| Crystal | Symmetry | System | Functional | Longest Br bond length in the first coordination shell [Å] |
|---|---|---|---|---|
| calcium bromide chloride | P2/m, No. 10 | -2.4% biaxial strain in the (001) plane | DFT-PBEsol | 2.888 |